According to r²SCAN molecular dynamics, the Ga knock-on in ordered In0.5Ga0.5As (CuAu-ordered zinc blende, PKA bonded to 4 As, 144-atom supercell, 0 K, recoil ≈3° off [111], 5° from the nearest bond direction, impact parameter 0.2 Å to the As atom 2.5 Å ahead) has a maximum displacement of the primary knock-on atom after a recoil of 6.91 eV of 0.94 Å, a maximum displacement of the primary knock-on atom after a recoil of 8.29 eV of 0.89 Å, a maximum displacement of the primary knock-on atom after a recoil of 9.95 eV of 0.94 Å, a maximum displacement of the primary knock-on atom after a recoil of 11.9 eV of 0.99 Å, a maximum displacement of the primary knock-on atom after a recoil of 13.1 eV of 1.02 Å and a maximum displacement of the primary knock-on atom after a recoil of 14.3 eV of 1.05 Å.